First-principles data

compound & space group & theory & result \\
\hline
Sc4SbAsSe2 & P2/m & r2SCAN & elastic modulus c$_{44}$ 64.6 GPa; elastic modulus c$_{55}$ 64.0 GPa; elastic modulus c$_{66}$ 53.5 GPa; elastic modulus c$_{15}$ -18.0 GPa; elastic modulus c$_{25}$ 17.0 GPa; elastic modulus c$_{35}$ 1.2 GPa \\
Co2Rh2IrPt2 & C2/m & r2SCAN & elastic modulus c$_{46}$ 4.3 GPa \\